DFT results

crystal, system, functional, remark, longest C-F bond length within the adsorbate [Å]
hfac adsorbed on Al/Cu-terminated θ-CuAl2(101), hfac: hexafluoroacetylacetonate, rev-vdW-DF2, the surface itself rearranges, 1.41